Simulation summary

We ran PET-OMAD-S+D3(BJ) (machine-learned potential) on In2TeSe (P-6m2) and found that its Voigt–Reuss–Hill shear modulus is 16.36 GPa, its Hill-averaged Young's modulus is 41.80 GPa, its elastic modulus C11 is 60.41 GPa, its elastic modulus C12 is 24.90 GPa, its elastic modulus C13 is 17.08 GPa and its elastic modulus C33 is 47.17 GPa.
We ran SevenNet-l3i5 (machine-learned potential) on Hf3Ru2Ir (P4/mmm) and found that its Voigt–Reuss–Hill shear modulus is 27.83 GPa, its Hill-averaged Young's modulus is 80.03 GPa, its elastic modulus C11 is 236.7 GPa, its elastic modulus C12 is 211.1 GPa, its elastic modulus C13 is 199.5 GPa and its elastic modulus C33 is 234.5 GPa.
When Lu3Pd6AgAu2 (C2/m, No. 12) is calculated with PET-OMat-S (machine-learned potential), the Voigt–Reuss–Hill shear modulus is 52.04 GPa, the Hill-averaged Young's modulus is 137.6 GPa, the highest Gamma-point phonon wavenumber of the calculated cell is 165.6 cm⁻¹, the ΔE_mix vs. P4/mmm LuPd2Ag and P4/mmm LuPd2Au is 0.118 meV per atom, the νH is 0.322 and the longitudinal wave speed cL in a polycrystal is 3.877 km/s.
We ran PET-OMAD-S (machine-learned potential) on ordered Ba0.5Sr0.5Fe2P2 (Cmmm, No. 65) and found that its Voigt–Reuss–Hill shear modulus is 57.98 GPa, its Hill-averaged Young's modulus is 143.4 GPa, its highest Gamma-point phonon wavenumber of the calculated cell is 421.6 cm⁻¹, its ΔE_mix vs. I4/mmm BaFe2P2 and I4/mmm SrFe2P2 is 9.810 meV per atom, its νH is 0.237 and its longitudinal wave speed cL in a polycrystal is 5.419 km/s.